First-principles data

surface reaction SiHN(C(CH3)(NCH(CH3)2))(CH(CH3)2)(ads) → SiN(C(CH3)(NCH(CH3)2))(CH(CH3)2)(ads) + H(ads) on Cu(111); rev-vdW-DF2 (remark: not checked against measurements); energy of reaction with all species adsorbed separately -0.16 eV
bare (110) face of molybdenum, reaction InMe3 → InCH3* + CH3* + CH3* (in which further bonds part too; InMe3 = trimethylindium), slab cell with a surface area of 1.12 nm²; rev-vdW-DF2//r2SCAN+rVV10 (remark: not checked against measurements; other bonds change too); reaction energy with the products still adsorbed, referenced to the separated reactants -4.00 eV
the reaction W(C6H6)2* + O* → W(cyclo[CCHCHCHCHCH])(C6H6)* + OH* on W(110); optB88-vdW//rev-vdW-DF2 (remark: this method puts whole depositions too far uphill); energy of reaction with all species adsorbed separately -3.27 eV
H-covered Ru(0001) (1 ML, fcc sites), reaction H2 → H* + H*, slab cell with a surface area of 1.01 nm²; optB88-vdW//r2SCAN+rVV10 (remark: not checked against measurements; the product is barely a minimum); reaction energy with the products still adsorbed, referenced to the separated reactants 0.95 eV